Computed values

wurtzite aluminum nitride, Os atom occupying an Al lattice site (OsAl), overall spin moment 2 μB when the defect charge is -1, 3 μB when it is -2 by HSE => (2-/-) CTL above the VBM 4.54 eV, (2-/-) CTL below the CBM 1.06 eV
defect complex of C_O and H near the interface of amorphous HfO<sub>2</sub> on amorphous In<sub>2</sub>O<sub>3</sub>, distance from interface 1 into the amorphous In<sub>2</sub>O<sub>3</sub>: 2.3 Å by r²SCAN (remark: one site in one model; includes a wider rearrangement of the stack; an unsure charge correction; the passivant doesn't stay bonded at the defect; its depth differs with its charge; not checked against measurements) => E<sub>bind</sub> of H (isolated-atom reference, positive = stable against loss of the atom), E<sub>F</sub> at the amorphous In<sub>2</sub>O<sub>3</sub> VBM 4.07 eV, H binding energy with E<sub>F</sub> at midgap of a-In<sub>2</sub>O<sub>3</sub> (free-atom reference, positive = bound) 3.50 eV, H binding energy with E<sub>F</sub> at the conduction band edge of a-In<sub>2</sub>O<sub>3</sub> (free-atom reference, positive = bound) 2.94 eV